| compound | symmetry | system | functional | computed energy gap [eV] |
|---|---|---|---|---|
| VTl2NaSe4 | No. 121 | start: r²SCAN | GW (G0W0 from r²SCAN) | 2.16 |
| (C6H2O2Cl2)(Cl2) | P-1 | - | r²SCAN+D4 | 1.50 |